Simulation summary

- initially clean W(110) with 4.7 Cl atoms added per nm², recoil ejection of W from the surface, outward normal kick, W site with 10 W-W and 2 W-Cl bonds to the surface, 1.83 Å down from the uppermost atom, 0.85 nm² surface cell at 0 K: r2SCAN molecular dynamics (remark: this method missed its lab check on differences between elements' cohesive energies; the free atom's calculated spin isn't the real one's; it probably has to squeeze past another atom; from the kinematics of one elastic head-on hit from behind, so not a sputtering threshold) minimum He projectile energy E_min for the threshold recoil 155 eV, minimum Ne projectile energy E_min for the threshold recoil 36.4 eV, minimum Ar projectile energy E_min for the threshold recoil 22.1 eV, minimum Kr projectile energy E_min for the threshold recoil 15.1 eV, minimum Xe projectile energy E_min for the threshold recoil 13.3 eV, minimum incident electron energy to transfer the threshold recoil energy 660 keV
- gas-phase reaction TiCpH3 → TiCpH2 + H: a collision-limit estimate on r2SCAN-D4//PBE0-D3(BJ) (remark: not checked against measurements) upper limit of log10 k∞ (k∞ in s⁻¹) at 200 °C -10.5, upper limit of log10 k∞ (k∞ in s⁻¹) at 300 °C -5.7, upper limit of log10 k∞ (k∞ in s⁻¹) at 400 °C -2.3
- near-interface Si DB (back bonds to 2 Si + 1 O) in HfO₂/SiO₂/Si(001) model 2, 0.5 Å into the Si from interface 1, the upper (001) face of Si against SiO2, total charge 0, reaction: Si• + H2O → Si-OH + H: LC-ωPBE (remark: one path at one site in one model; the released atom ends up bonded, not free; not checked against measurements) forward reaction barrier 0.56 eV, reverse barrier 2.34 eV, total-energy change from initial to final state -1.78 eV
- Ni₂Si (space group Pnma, orthorhombic), S trapped at a vacancy of Si, vacancy creation plus S insertion beside 9 Ni, H₂S dissociating to supply S and give off H₂, removed Si at the pure element's chemical potential: RPBE on rescaled r2SCAN geometries (remark: not checked against measurements) E_sol (no ZPE) 2.28 eV, solution energy E_sol with r²SCAN ZPE 2.20 eV
- monoclinic HfO₂ (space group P2₁/c, monoclinic), interstitial W atom, total magnetic moment 0 μB for q = +4 and 1 μB for q = +3: DD-r2SCAN (remark: the spin is unsure; a lower electronic state was found; an unsure charge correction; the host also self-traps holes; such barriers missed their lab check, and real ones can be far lower) classical hole capture barrier at charge +3 from the configuration coordinate diagram 0.81 eV, Marcus hole-capture barrier, q = +3 0.73 eV
- an O vacancy with added N near the interface of amorphous HfO2 on amorphous Al2O3, 0.1 Å into the amorphous Al2O3 from interface 1: HSE06 (remark: one site in one model; this method missed its lab check) isotropic hyperfine coupling constant A_iso of the 14N nucleus with the most spin density, charge state 0 24.8 MHz
- a Si vacancy near the interface of SiO2 on 4H-SiC(1-100), 3.8 Å into the 4H-SiC from interface 2, at a site bonded to 4 C: HISS (remark: one site in one model; the defect moves or rebonds away from this site; the same calculation in HSE06 missed its lab check) effective correlation energy U_eff at charge state +1 0.81 eV, effective correlation energy U_eff at charge state 0 0.25 eV, effective correlation energy U_eff at charge state -1 0.43 eV
- a free-standing (101) film of 12 cation layers cut from non-polar orthorhombic (Pbcn) Hf0.5Zr0.5O2, indexed on a 4.9 × 5.7 × 5.2 Å cell, Hf and Zr in alternate planes, bare: PBEsol on r2SCAN+rVV10 geometries (remark: not checked against measurements; it may have no barrier to the lower form; only metastable) γ_surf (mean of both faces) 1.4 J/m^2, energy measured from that of the bulk P21/c monoclinic structure 452.7 meV per cation, size of the vacuum-level shift from one face to the other 0.06 eV
- bare α-quartz SiO₂(0001) closed by siloxane bridges, etch step (*O)2SiF2 + HF(g) + H2O(g) → (*O)SiF3 + *OH + H2O(g) (HF breaking the Si-O back bond, with H2O as the proton's relay; once the site has reacted with 2 HF), supercell cross-section 1.44 nm²: r2SCAN+rVV10 product Si-F bond length (new bond) 1.56 Å, product O-H bond length (new bond) 0.97 Å
- amorphous indium gallium zinc oxide with an atomic ratio of In:Ga:Zn = 4:2:3, In atom (bonded to 6 O; 3.43 Å from the defect) at an O vacancy holding one H (charge -1; as H on metal; the missing O was bonded to 2 In and 1 Ga; nearest metals In at 1.8 Å, In at 1.8 Å, Ga at 2.1 Å, In at 3.1 Å and Ga at 3.2 Å): r2SCAN (remark: such values missed their lab check, which had only other elements; a learned potential made the glass; it may ionize in a larger cell; metals trap two of the electrons, and in HSE06 such forms are almost never as stable as charge +1) ¹¹⁵In nuclear quadrupole coupling constant (C_Q) 138 MHz, electric-field-gradient (EFG) asymmetry η 0.17
- α-PbO2-type TiO2 with 1 Be for Ti and 1 W for Ti in 16 formula units, lowest arrangement found, stress-free, space group P1: r2SCAN+rVV10 (remark: not checked against measurements; the α-PbO2-type cell is partly reconstructed; the α-PbO2-type cell's phonons weren't tested) smallest lattice constant 4.535 Å, second-longest lattice constant 4.890 Å, length of the longest unit-cell vector 5.511 Å, V_cell/Z 30.55 Å^3, maximum displacement from an ideal lattice site 1.22 Å
- a Mo vacancy near the interface of amorphous HfO2 on monolayer MoS2, 3.1 Å into the monolayer MoS2 from interface 2, at a site bonded to 6 S: HSE06+D3(BJ) (remark: one site in one model; not converged with the cell's size; a broken-symmetry spin state; this method missed its lab check) effective correlation energy U_eff at charge state +3 0.27 eV
- single Cl atom on free-standing 1L h-BN with a four-atom vacancy of one B plus its three first neighbours: RPBE-D3(0) on r2SCAN+rVV10 geometries (remark: r2SCAN+rVV10 missed the one such barrier measured; bonds of the sheet break open; only between two bound sites, not for getting free; leaving the opening costs more; partly strain, at r2SCAN+rVV10's lattice constant) permeation barrier across the sheet relative to the landing site 1.09 eV
- otherwise bare Si(001)-2×1 surface with rebonded SB-type steps, reaction CH3* + H* → CH4(g) (recombinative desorption) at the two atoms of the upper terrace's last dimer (Si-CH3 and Si-H), periodic surface cell, 4.73 nm²: transition-state theory on rev-vdW-DF2//r2SCAN+rVV10 (remark: r2SCAN+rVV10 missed its lab check on barriers; the steps were kept buckled, though a level form with spins is lower in some methods) log10 of the rate coefficient for crossing the barrier, in s⁻¹, at 400 °C -6.0, log10 of the rate coefficient for crossing the barrier, in s⁻¹, at 600 °C -1.5, log10 of the rate coefficient for crossing the barrier, in s⁻¹, at 800 °C 1.3, log10 of the rate coefficient for crossing the barrier, in s⁻¹, at 1000 °C 3.3
- Ga₂O₃ in the amorphous phase, O atom (bonded to 2 Ga; to 3 Ga without the defect; 3.97 Å from the defect) at interstitial H (charge -1; as a hydroxyl; nearest metals Ga at 2.4 Å, Ga at 2.6 Å, Ga at 2.6 Å, Ga at 2.7 Å and Ga at 2.8 Å): r2SCAN (remark: not checked against measurements; a learned potential made the glass; metals trap two of the electrons; includes a lasting rearrangement of the glass; without the cell's charged background, about 0.2 eV higher per unit of positive charge; with the core hole its sign may differ) ΔE_B(O 1s, initial state) with respect to the pristine-film O average -0.47 eV, initial-state chemical shift of the O 1s XPS binding energy from the same atom's defect-free value -0.28 eV
- gallium zinc oxide (amorphous, 1 Ga per 1 Zn), Zn atom (bonded to 3 O and 1 H; to 4 O without the defect; 1.67 Å from the defect) at an O vacancy holding one H (charge +1; as H on metal; the missing O was bonded to 1 Ga and 2 Zn; nearest metals Zn at 1.7 Å, Zn at 2.0 Å, Ga at 2.9 Å, Ga at 3.0 Å and Ga at 3.4 Å): r2SCAN (remark: not checked against measurements; a learned potential made the glass; without the cell's charged background, about 0.2 eV higher per unit of positive charge; with the core hole its sign may differ) ΔE_B(Zn 1s, initial state) with respect to the pristine-film Zn average 0.86 eV, initial-state chemical shift of the Zn 1s XPS binding energy from the same atom's defect-free value 0.80 eV
- indium zinc oxide (amorphous, 2 In per 1 Zn), In atom (bonded to 5 O; 3.99 Å from the defect) at interstitial H (charge -1; as H on metal; nearest metals Zn at 1.6 Å, Zn at 2.2 Å, Zn at 2.7 Å, In at 2.8 Å and Zn at 3.0 Å): r2SCAN (remark: not checked against measurements; a learned potential made the glass; usually not the lowest form at this charge; includes a lasting rearrangement of the glass; without the cell's charged background, about 0.2 eV higher per unit of positive charge; with the core hole its sign may differ) ΔE_B(In 1s, initial state) with respect to the pristine-film In average 0.36 eV, initial-state chemical shift of the In 1s XPS binding energy from the same atom's defect-free value 0.08 eV
- SiH₂I* on Si-terminated tetragonal MoSi₂(112) with F* preadsorbed at 14.5 nm⁻², cell cross-section 1.24 nm^2: rev-vdW-DF2 (remark: the surface itself rearranges; the layer rearranges into a higher form than its reference, and a lower one may exist; the layer has a lower arrangement that the search missed; may include a further rebuilding of the surface) shortest adsorbate-surface Si-Si bond length 2.41 Å, internal Si-H bond length of the adsorbate 1.49 Å, internal Si-I bond length of the adsorbate 2.44 Å
- clean (100) facet of the cubic polymorph of TaN (distorted structure), Al atom (bonded to 2 C and Cl, and to N of the surface) of intact adsorbed AlMe2Cl, coverage 0.65 × 10¹⁴ cm⁻²: r2SCAN ΔSCF on r2SCAN+rVV10 geometries (remark: its lab check passed, but had no case like this; the thin slab distorts; the surface is metastable, as it has a lower form; the slab is probably too thin, so it may be 0.4 eV off; its calibration, in a metal, may not carry over) BE(Al 2p3/2) relative to the Fermi edge with single-line experimental calibration 74.23 eV
- gas-phase ligand exchange between TiH₃Cl and SiH₄ to form TiH₄ and SiH₃Cl: transition-state theory with Eckart tunneling on PBE0-D3(BJ)//ωB97X-D3(BJ) (remark: not checked against measurements) log10 of the high-pressure-limit rate constant (cm³ molecule⁻¹ s⁻¹) at 100 °C -27.6, log10 of the high-pressure-limit rate constant (cm³ molecule⁻¹ s⁻¹) at 200 °C -23.7, log10 of the high-pressure-limit rate constant (cm³ molecule⁻¹ s⁻¹) at 300 °C -21.3, log10 of the high-pressure-limit rate constant (cm³ molecule⁻¹ s⁻¹) at 400 °C -19.6
- InP, complex formed by Si at the In position and a vacant P site, charge 0, Cs symmetry, local vibrational mode: the 5th highest of 6, in a phonon gap: r2SCAN mode KE fraction on one P at 2.36 Å from defect Si (lower of 2 values) 0.03, angular deviation from ⟨111⟩ of the motion of the silicon atom in the defect 8 degrees
- Ga-site vacancy close to the HfO₂/GaN(0001) interface, in GaN, 6.1 Å from interface 1 (GaN (0001), Ga face, against HfO₂), 4 N neighbours: HSE06 (remark: one site in one model; the defect moves or rebonds away from this site; a broken-symmetry spin state; this method missed its lab check) effective correlation energy U_eff at charge state +2 0.12 eV, effective correlation energy U_eff at charge state +1 -0.53 eV
- Mo3Si (space group Pm-3n), interstitial Ta: r2SCAN (remark: not checked against measurements; it pushes an atom of Mo off its site) heat of solution of Ta from bulk tantalum 7.29 eV
- gas-phase reaction between SnCl₂ and GeH₃ yielding SnCl and GeH₃Cl by abstraction: r2SCAN-D4//ωB97X-D3(BJ) Δ_rH(298 K) 0.0 kJ/mol
- Na₂Si₂O₅ glass, one H2O molecule, guest in the most stable position of one cell, its centre 2.34 Å from the nearest atom of the empty glass, nearest guest–host pair H–O at 1.58 Å: r2SCAN+rVV10 (remark: not checked against measurements; a learned potential made the glass; for the intact gas, which may also react with the glass) solution energy (relative to the free gas, negative if bound) -1.32 eV, solution-energy zero-point correction ΔE_ZPE 0.12 eV
- h-BN (space group P63/mmc), Mg on B's site next to Mg on B's site, at the measured lattice, charge -1, spin 1/2, about C1 symmetry, nucleus: N with 1 B at 1.38 Å and 2 Mg at 1.92 to 2.00 Å, with the most spin: PBEsol on HSE06 geometries (remark: this charge is never the stable one) a_iso(¹⁴N) 21.6 MHz, ¹⁴N dipolar HFCC A_dip (A∥ = A_iso + 2A_dip) 33.0 MHz, C_Q(¹⁴N) 3.34 MHz, ∫(ρ↑ − ρ↓) dV over the atom's Voronoi cell 0.678 electrons
- bare anatase TiO2(101), N atom (bonded to 2 H and N, and to Ti of the surface) of intact adsorbed N2H4, coverage 0.86 per nm²: PBEsol ΔSCF on r2SCAN+rVV10 geometries (remark: not checked against measurements) BE(N 1s) − BE(N 1s, N bonded to 2 H and N in N₂H₄ gas) 0.16 eV
- hydroxylated (0001) surface of wurtzite ZnO with 5.6 bridging OH groups per nm², surface O atom (bonded to H and Zn, and to Si of the adsorbate; donating an H bond to O; 0.7 Å above the adsorbate-free surface's top heavy atom) beside intact adsorbed SiH2Cl2, coverage 0.92 × 10¹⁴ cm⁻²: r2SCAN ΔSCF on r2SCAN+rVV10 geometries (remark: its lab check passed, but had no case like this; the slab has an unscreened polarization field; at best metastable, as a reacted form is lower; a bond of the surface opens) O 1s final-state shift vs. the substrate line 1.19 eV
- Al_3 cluster on a 1T-SnS₂ monolayer, unreacted with the surface: PBEsol (remark: the same calculation in r2SCAN+rVV10 missed its lab check; rests on an intact structure that is metastable against reacting with the surface; the flat form isn't level) heaped or upright minus flat-lying energy difference -0.28 eV
- diffusion of S toward the bulk at the stepped Ru(10-15) surface, sulfur coverage 1.0 nm⁻², from the most favorable site on the surface to the most favorable one at most 2.15 Å beneath it: BEEF-vdW on rescaled rev-vdW-DF2 geometries (remark: not checked against measurements; the saddle leads to a state with a displaced host atom) overall energy barrier without zero-point correction 4.55 eV
- tetragonal SrTiO₃(001), SrO-ended, hydroxylated and restructured, bearing OH bridged between two Sr as well as lattice OH, with 0.8 OH nm⁻² replaced by Br, reaction OH(surface) + HBr(g) → Br(surface) + H2O(g), 1.21 nm^2 surface supercell: r2SCAN+rVV10 (remark: not checked against measurements) mean reaction energy between zero coverage and this coverage -1.28 eV
- product complex of the gas-phase protolysis NiCp2 + CH3CH2OH → Ni(CH3CH2O)Cp + CpH, total spin 1: ωB97X-D3(BJ) entropy change from the isolated reactants at 298 K and 1 bar -140.2 J/(mol K), Hirshfeld charge of the first reactant fragment 0.24 e, excess of spin-up over spin-down electrons on the first reactant's atoms 1.80